[PET-MAD-S 1.6 (machine-learned potential)] Hf₆Ge₂N in P-31m, no. 162: volume = 19.6 Å³ per atom
[r2SCAN+rVV10] HfZrNi2Cu2Al2 in P3m1, 1 + 1 superlattice: volume = 14.6 Å³ per atom